{"compound": "IrAl", "space_group": "Pm-3m, #221", "system": "vacancy-mediated Li diffusion, occupying the Ir lattice site, associated with a missing Ir atom", "method": "r2SCAN", "Bader charge of Li (in the lowest state) [e]": 0.83, "magnetic moment of Li (in the lowest state) [μB]": 0, "relaxation volume (in the lowest state) [Å³]": -6.4, "shortest Li-Al distance (in the lowest state) [Å]": 2.55, "shortest Li-Ir distance (in the lowest state) [Å]": 2.96}
{"compound": "β-Ga2O3", "space_group": "C2/m", "system": "In on Ga's site next to Li on Ga's site, charge -2, on the Ga site with 6 O at 1.94 to 2.07 Å, atom: Li with 6 O at 1.97 to 2.29 Å, part of the defect", "method": "r2SCAN", "Bader charge of Li (ground state) [e]": 0.87}